Simulation summary

| Compound | Space group | System | Theory | Remark | Result |
|---|---|---|---|---|---|
| vanadium diselenide | P-3m1, trigonal | - | PBE+D3(BJ) | not the ground state | density of states within about 0.2 eV of the Fermi energy 0.653 states/eV per atom; degree of spin polarisation around E<sub>F</sub> -0.18 %; highest spin moment of any atom 0.475 μB; intraband plasma frequency ω<sub>p</sub> (isotropic average) 3.448 eV; in-plane Drude plasma frequency 3.951 eV; bare c-axis plasma frequency ω<sub>p</sub>,c 2.110 eV |
| LiPd<sub>2</sub>Cu | Fm-3m, cubic | on the lattice of LiPd2Ge | PW91+SOC | doubtful | density of states within about 0.2 eV of the Fermi energy 0.419 states/eV per atom |
| β-tungsten diphosphide | - | - | optB88-vdW | - | density of states within about 0.2 eV of the Fermi energy 0.177 states/eV per atom |
| PbSi<sub>2</sub>CGe<sub>2</sub> | Imm2, orthorhombic | on the lattice of SnSi2CGe2 | PBE | - | density of states within about 0.2 eV of the Fermi energy 0.262 states/eV per atom |
| ordered Sn<sub>0.5</sub>Ge<sub>0.5</sub>Se<sub>2</sub> | P-3m1, trigonal | +2% biaxial strain in the (0001) plane | PBE+D3(BJ) | - | density of states within about 0.2 eV of the Fermi energy 0.203 states/eV per atom; strain-induced change in total energy 5.947 meV atom⁻¹; mean biaxial stress (tension positive) 1.875 GPa |
| SiGa | I-4m2, tetragonal | on the lattice of SiSn | PBEsol | - | density of states within about 0.2 eV of the Fermi energy 0.560 states/eV per atom; Fermi velocity averaged over the Fermi surface 9.740 10⁵ m/s |
| Mo<sub>5</sub>As<sub>4</sub> | I4/m, tetragonal | +3.38% shear strain between [100] and [001] | PBEsol | - | density of states within about 0.2 eV of the Fermi energy 0.472 states/eV per atom; strain-induced change in total energy 6.261 meV atom⁻¹; τ<sub>shear</sub> 3.579 GPa |
| TiVMnFe | P4mm | - | LDA | doubtful: the average over energy may be far from the value at the Fermi level itself, and can even change the other way | density of states within about 0.2 eV of the Fermi energy 0.310 states/eV per atom |
| CaNi<sub>5</sub> | P6/mmm, hexagonal | on the lattice of CaZn5 | LDA | - | density of states within about 0.2 eV of the Fermi energy 1.491 states/eV per atom; degree of spin polarisation around E<sub>F</sub> -69.36 %; highest spin moment of any atom 0.561 μB |
| ordered TiSi<sub>0.75</sub>Ge<sub>0.25</sub> | Fmmm, orthorhombic | - | PBEsol | - | density of states within about 0.2 eV of the Fermi energy 0.583 states/eV per atom |
| hcp calcium | P6<sub>3</sub>/mmc, hexagonal | started as hcp | PBEsol | - | density of states within about 0.2 eV of the Fermi energy 1.182 states/eV per atom; intraband plasma frequency ω<sub>p</sub> (isotropic average) 3.220 eV; in-plane Drude plasma frequency 2.895 eV; bare c-axis plasma frequency ω<sub>p</sub>,c 3.789 eV; direction-averaged ρλ 21.62 10⁻¹⁶ Ω m²; basal-plane ρλ 26.43 10⁻¹⁶ Ω m² |
| YZn | Pm-3m | on the lattice of LaZn | PBE | - | density of states within about 0.2 eV of the Fermi energy 1.126 states/eV per atom; Fermi velocity averaged over the Fermi surface 3.334 10⁵ m/s; intraband plasma frequency ω<sub>p</sub> (isotropic average) 4.089 eV; direction-averaged ρλ 12.29 10⁻¹⁶ Ω m² |
| AuCu3-type YIn3 | Pm-3m | - | LDA | doubtful | density of states within about 0.2 eV of the Fermi energy 0.474 states/eV per atom; Fermi velocity averaged over the Fermi surface 6.378 10⁵ m/s |
| Pt2AgCu5 | Cmmm | +0.75% biaxial strain in the (010) plane | PBEsol | doubtful | density of states within about 0.2 eV of the Fermi energy 0.375 states/eV per atom |
| HfTiGe2 | Amm2 | - | SCAN | - | density of states within about 0.2 eV of the Fermi energy 0.396 states/eV per atom; Fermi velocity averaged over the Fermi surface 4.436 10⁵ m/s |
| InBPSb | Pmm2, orthorhombic | - | PBEsol | - | density of states within about 0.2 eV of the Fermi energy 0.469 states/eV per atom; Fermi velocity averaged over the Fermi surface 6.446 10⁵ m/s |